DFT results

CH3NC(CH3)NCH2* on Al-terminated Ni2Al3(10-11); detailed balance with unit sticking on rev-vdW-DF2 (remark: this method missed its lab check on binding energies); log10(kd/s⁻¹) for desorption at 200 °C: -23.0; log10(kd/s⁻¹) for desorption at 300 °C: -15.6; log10(kd/s⁻¹) for desorption at 400 °C: -10.4